DFT results

At the PET-OMAD-S (machine-learned potential) level, Al5As2P2Sb [I-4m2, #119] (remark: without LO-TO splitting) shows an ω_max(Γ) of 418 1/cm. At the MACE-MPA-0 (machine-learned potential) level, Ge3Hf3N8 [P-6, #174] (remark: without LO-TO splitting) shows an ω_max(Γ) of 680 1/cm. According to PBEsol, ordered ZnSe0.5Te0.5 [R3m, #160] ([0001] axis strained uniaxially by +1%) (remark: without LO-TO splitting) has an ω_max(Γ) of 208 1/cm. At the PBE level, ordered Ta0.5Nb0.5P [Imm2, #44] (remark: without LO-TO splitting) shows an ω_max(Γ) of 391 1/cm.